DFT results

breaking of the Si-O bond in Si(OH)3-OB(OH)3⁻ (a model cluster for borosilicate glass) by HF2⁻ in aqueous solution, associative pathway, 3 additional explicit waters, etchant concentration 1 mol/L
functional: PBE0-D3(BJ)/SMD//B3LYP-D4
remark: this method missed its lab check; the change with temperature is unreliable; continuum solvation is poor at so high a charge
log₁₀(k_TST/s⁻¹) per bond (80 °C, [etchant] = 1 M): 2.1

RhAl in Pm-3m, no. 221, freestanding 0.57-nm-diameter nanowire oriented along the [111] direction, wire stoichiometry Al5Rh5, 10 atoms in the 1D unit cell
functional: PBEsol + non-self-consistent spin-orbit coupling on rescaled r²SCAN geometries
theoretical band gap energy E_g: 0.05 eV

W(110) (clean surface), reaction MoOCl4 → MoOCl3* + Cl* at a full inhibitor layer of 3-hexyne (bound by hexyne → C6H9* + ½ H2; 3.4 per nm²), less one molecule per cell,, 1.48 nm² supercell
functional: rev-vdW-DF2//r²SCAN+rVV10
remark: not checked against measurements; from a constrained structure, not a true saddle
E_TS relative to the separated reactants: -4.85 eV

regular In-O bonding site near the all-amorphous interface of Al2O3 on InGaZnO4, 2.0 Å into the amorphous InGaZnO4 from interface 1, total charge 0, reaction: In-O + H2 → In-H + H-O
functional: HISS
remark: one path at one site in one model; the bonds that change differ from those named; an end point may not be fully relaxed; not checked against measurements
energy change from the isolated neutral site and gaseous H2 to the initial state: 0.34 eV
relative energy of the transition state (zero: separated neutral site and H2 gas molecule): 1.14 eV
E_FS relative to neutral site + H2(g): -0.46 eV

Ge(111), with one H on each top Ge atom, etch step (*Ge)3GeH + H2O(g) + H2O(g) → (*Ge)2GeH(OH) + *GeH + H2O(g) (H2O breaking the Ge-Ge back bond, with a second H2O as the proton's relay), 1.25 nm² cell
functional: transition-state theory on HSE06-D3(BJ)//r²SCAN+rVV10
remark: r2SCAN+rVV10 missed its lab check on barriers
log₁₀[k(25 °C)/s⁻¹] for reaction from the adsorbed complex: -34.0
log₁₀[k(250 °C)/s⁻¹] for reaction from the adsorbed complex: -15.3
log₁₀[k(600 °C)/s⁻¹] for reaction from the adsorbed complex: -5.5

Mo substituted at the W position in non-crystalline W4N, average over sites
functional: r²SCAN
remark: not checked against measurements; a learned potential made the glass; sites were chosen for an easy hop of the host's atom
E_m into a neighbouring V_W: 0.64 eV

a-InZnO (In:Zn = 1:1), In atom (bonded to 5 O at 2.06 to 2.21 Å) (the lower in coupling of 2 such), defect-free, melt-quenched sample 2
functional: r²SCAN with semicore states
remark: such values missed their lab check, which had only other elements; a learned potential made the glass
¹¹⁵In NMR quadrupolar coupling parameter C_Q: -242 MHz

β-Ga2O3 (C2/m) with Ge on 4.17% of the Ga sites (1.6×10²¹ cm⁻³), periodic array of neutral dopants, site beside 4 O, at the undoped r2SCAN lattice, site symmetry m, no spin-orbit coupling
functional: TASK on r²SCAN geometries
remark: the same calculation in HSE06 missed its lab check; another form is close in energy, and other methods may prefer it
theoretical dopant-induced band-gap change ΔE_g between host-derived band edges: -0.167 eV

La2Zn5Sn in Cmcm, no. 63, r2SCAN-relaxed structure, a < c < b
functional: r²SCAN + spin-orbit coupling
G/A (ballistic) across (111): 0.332 ×10¹⁵ S/m²

Al3Sc in Pm-3m, no. 221, Si substituting for Al at the (111) coherent twin boundary, reflection twin
functional: RPBE on rescaled r²SCAN geometries (VASP)
remark: not checked against measurements
E_seg at the site nearest the fault plane, negative for binding: -0.150 eV

the reaction MoO2F* → MoOF* + O* on Mo(321)
functional: harmonic transition-state theory on RPBE//rev-vdW-DF2
base-10 logarithm of the forward reaction rate constant in s⁻¹ at 200 °C: 6.8
base-10 logarithm of the forward reaction rate constant in s⁻¹ at 300 °C: 8.0
base-10 logarithm of the forward reaction rate constant in s⁻¹ at 400 °C: 8.8
log10(k_rev/s⁻¹) at 300 °C, per site at unit coverages: 4.9

HF-induced splitting of Si(OH)3-OSiH3 (SiO2 model cluster) at its Si–O bond under aqueous conditions, no further explicit waters, etchant at 1 mol/L, an alternative to the lowest path found, associative path
functional: DLPNO-CCSD(T)/CBS//B3LYP-D4 plus ωB97M-V/SMD solvation
remark: this method missed its lab check
effective activation Gibbs energy at 25 °C (maximum rise above the lowest preceding minimum, reactants included): 107.4 kJ/mol

dimerized (100) face of Si0.5Ge0.5, each dimer carrying OH on its silicon atom and H on its germanium atom, with the OH groups zigzagging from side to side along the row, surface Si atom (bonded to O and 2 Ge, and to O of the adsorbate; 0.9 Å below the adsorbate-free surface's top heavy atom) beside reacted O2 (inserted into a surface Si-Si bond), θ = 0.82 nm⁻²
functional: PBEsol ΔSCF on r²SCAN+rVV10 geometries
remark: one random arrangement of the alloy; other products may be lower
silicon 2p3/2 ionisation energy referred to the adsorbate-free surface's vacuum level after calibration against a single measured line: 105.16 eV
Si 2p3/2 chemical shift referenced to the substrate's own Si 2p3/2 line: 1.40 eV

alpha-Al2O3 in R-3c, no. 167, complex formed by H in an interstitial position and a Mg-for-Al substitution (H_i–Mg_Al), charge -1, spin 1/2, about C3 symmetry, nucleus: Al with 6 O at 1.88 to 1.97 Å and 1 H at 1.91 Å, 1.91 Å from the atom with the most spin
functional: PBEsol on HSE06 geometries
remark: this charge is never the stable one
²⁷Al nuclear quadrupole coupling constant (NQCC): 0.54 MHz
site spin magnetisation (Voronoi-cell integration): 0.007 electrons

Hf(NH)Br2 adsorbed on Hf/N-terminated HfN(100)
functional: RPBE//rev-vdW-DF2
remark: the same calculation in rev-vdW-DF2 missed its lab check
formation energy referenced to solid Hf and gas-phase HBr, NH3 and H2: -4.65 eV

dissociation of SiH3OCH(CH2N(CH3)2)(CH3)* into SiH2OCH(CH2N(CH3)2)(CH3)* and H* on Ni/Si-terminated NiSi(111)
functional: harmonic transition-state theory on optB88-vdW//rev-vdW-DF2
remark: the same calculation in rev-vdW-DF2 missed its lab check on barriers; the saddle has no imaginary mode on a rigid slab; it probably has a faster way to split; DFT didn't follow the whole path
base-10 logarithm of the forward reaction rate constant in s⁻¹ at 200 °C: 2.7
base-10 logarithm of the forward reaction rate constant in s⁻¹ at 300 °C: 4.4
base-10 logarithm of the forward reaction rate constant in s⁻¹ at 400 °C: 5.7
log10(k_rev/s⁻¹) at 300 °C, per site at unit coverages: -3.1
common logarithm of the reaction probability per molecule striking the surface from the gas at 300 °C: -3.4

reaction Co(acac)3(g) + 2 SiHCl3(g) + 3/2 H2(g) → CoSi(s) + SiCl4(g) + 6 C2H4(g) + 3 CO2(g) + 2 HCl(g), acac: acetylacetonate
functional: ωB97M(2) with measured sublimation enthalpies and rev-vdW-DF2's formation energy of the solid
remark: the same calculation in ωB97M-V missed its lab check
change in enthalpy on reaction, ΔH, at 298 K: 4.08 eV

the reaction Ta(CH3O)2(NH)* → Ta(CH3OH)(CH3O)N* on N-terminated ε-TaN(10-11)
functional: r²SCAN+rVV10//rev-vdW-DF2
remark: the same calculation in rev-vdW-DF2 missed its lab check
forward activation barrier from the adsorbed reactant: 1.97 eV

monoclinic Ga2O3, Ni in an interstitial position (Ni_i)
functional: HSE06
remark: a lower state may be missing; less sure for a partly filled d or f shell; a charge may not be stable; the carriers may be the host's own; the host's gap may be too narrow; this method missed its lab check
(4+/3+) charge transition level above the VBM: 0.33 eV
(4+/3+) charge transition level below the CBM: 3.90 eV

reactant complex of the gas-phase oxidative addition MoCp(CO)(NO) + HI → MoHCpI(CO)(NO), in the singlet electronic state
functional: PBE0-D3(BJ)//ωB97X-D3(BJ) (ωB97X-V for some structures)
remark: not checked against measurements
ΔH(298 K) relative to separated reactants: -103.2 kJ/mol

initially bare Cu(110), after adsorbing 8.4 F per nm², removal of one surface atom as CuF(g), 0.72 nm² cell
functional: r²SCAN+rVV10
remark: not checked against measurements; an upper bound
energy of removal at the most favourable site found, using surface ligands where any are needed: 4.04 eV

dissociation of adsorbed CH3CCH into CH3CC* and H* on Si-terminated Mo5Si3(110)
functional: rev-vdW-DF2
remark: not checked against measurements
reaction energy E_rxn, non-interacting separate adsorbates: 0.32 eV

COOH adsorbed on Co/Si-terminated CoSi2(110)
functional: r²SCAN+rVV10//rev-vdW-DF2
remark: the same calculation in rev-vdW-DF2 missed its lab check
reaction energy to form it from the gases H2O, CH4 and H2: 1.19 eV

Ti2N in P42/mnm, no. 136, O interstitial migration
functional: r²SCAN
remark: not checked against measurements
E_m along [001] (no ZPE): 0.50 eV
migration energy E_m along [001] including zero-point energy: 0.49 eV

amorphous Si3N4 film surface with NH2 and NH site densities of 4.3 and 4.3 nm⁻², respectively, reaction N-H* + HfCl4 → N-HfCl3* + HCl at a full inhibitor layer of butanal (bound by butanal → C4H8O*; 0.9 per nm²), 10 Pa gas pressure, 1.16 nm² cell
functional: transition-state theory on r²SCAN+rVV10
remark: not checked against measurements; from a constrained structure, not a true saddle; its edge-sharing tetrahedra may be unusually reactive; one patch of a glass that a learned potential made; the slab has a lower form; with estimated vibrations
base-10 logarithm of the per-site net rate in s⁻¹ at 150 °C, assuming no competing reactions: 3.5
base-10 logarithm of the per-site net rate in s⁻¹ at 250 °C, assuming no competing reactions: 4.1
base-10 logarithm of the per-site net rate in s⁻¹ at 350 °C, assuming no competing reactions: 4.1

methylated amorphous SiO2 (a model of SiOCH), with 2.8 Si-CH3 and 1.4 OH per nm², reaction O-[C3H9Si]* + CoCp2 → O-Co(C5H5)* + [C3H9Si]C5H5 (CoCp2 = bis(cyclopentadienyl)cobalt) at a full inhibitor layer of (dimethylamino)trimethylsilane (bound by SiMe3(NMe2) + H* → SiC3H9* + C2H7N; 0.7 per nm²), 1.45 nm² cell, gas at 10 Pa
functional: transition-state theory on HSE06-D3(BJ)//r²SCAN+rVV10
remark: not checked against measurements; a higher saddle may lie on the way; from a constrained structure, not a true saddle; its electronic state is in doubt; one patch of a glass that a learned potential made; the slab may have a lower form; with estimated vibrations
base-10 logarithm of the per-site net rate in s⁻¹ at 150 °C, assuming no competing reactions: -31.0
base-10 logarithm of the per-site net rate in s⁻¹ at 250 °C, assuming no competing reactions: -25.1
base-10 logarithm of the per-site net rate in s⁻¹ at 350 °C, assuming no competing reactions: -21.1

wurtzite Al0.67Sc0.33N with Lu on 2.08% of the cation sites, stress-free, one quasi-random Al31Sc16LuN48 cell
functional: r²SCAN+rVV10
density: 3.581 g/cm3
effective polar phonon frequency for E ⊥ c: 610 cm^-1
effective polar optical phonon frequency parallel to the c axis: 490 cm^-1

single gas-phase pair of neutral Cr and In atoms, lowest electronic state found, unrestricted calculation
functional: scalar-relativistic r²SCAN
⟨S²⟩ at 1.2 Å: 8.76
⟨S²⟩ at 1.3 Å: 4.82
⟨S²⟩ at 1.4 Å: 4.65
⟨S²⟩ at 1.5 Å: 4.61
⟨S²⟩ at 1.6 Å: 9.15
⟨S²⟩ at 1.8 Å: 9.21

cubic BAs in F-43m, Cu on B's site, charge -2, no free-carrier scattering, 1e20 defects/cm³, 300 K, relaxation-time approximation
functional: HSE06 (partly with r²SCAN force constants) + T-matrix and Boltzmann transport
remark: the same calculation in r2SCAN missed its lab check on dopants that give free carriers
phonon frequency at 50% cumulative lattice thermal conductivity: 2.8 THz
phonon MFP at 50% thermal conductivity accumulation: 210 nm

4H-SiC in P63mc, W on Si's site, 4H polytype, quasi-cubic (k) Si site, neutral, 2 unpaired electrons, 1e20 defects/cm³, averaged over directions
functional: r²SCAN + T-matrix and Boltzmann transport
remark: this method missed its lab check; leaves out scattering by the defect's spin or reorientation
phonon thermal conductivity at 300 K with the defect's mass mismatch but unchanged force constants: 142 W/m·K
lattice thermal conductivity at 300 K with defect scattering from force-constant changes only: 258 W/m·K

amorphous HfO2 with 6.7 OH per nm², reaction O-H* + Hf(NMe2)4 → O-Hf(NMe2)3* + HNMe2 (Hf(NMe2)4 = tetrakis(dimethylamido)hafnium) at a full inhibitor layer of trimethoxy(propyl)silane (bound by Si(nPr)(OMe)3 + H* → SiC5H13O2* + CH4O; 2.5 per nm²), less one molecule per cell,, 1.19 nm² cell
functional: ωB97M-V//r²SCAN+rVV10
remark: not checked against measurements; one patch of a glass that a learned potential made
energy of the adsorbed products relative to the separated reactants: -1.07 eV
reaction energy from the separated reactants to the separated products: -0.54 eV

substitutional P on Al sites at the Σ3 (111)[1-10] STGB in CsCl-structured NiAl, solute coverage 1.76 atoms/nm²
functional: LAK + Landauer transport
remark: the same calculation in r2SCAN missed its lab check on pure metals' clean boundaries; may not be converged
increase in resistance-area product over the clean boundary: 0.092 fΩ m²
areal resistance: 0.809 fΩ m²
mean reflection coefficient for electrons: 46.6 %
Landauer G/A: 0.5760 ×10¹⁵ S/m²